Simulation summary

Cl-doped Σ9 (114)[11̄0] symmetric tilt grain boundary of fcc Ir (solute concentration at the boundary of 1 atom/1.25 nm²) was studied in r²SCAN (remark: this method missed its lab check), where its energy change on moving the solute from a substitutional site in bulk Ir to the most stable segregation site equals -2.15 eV.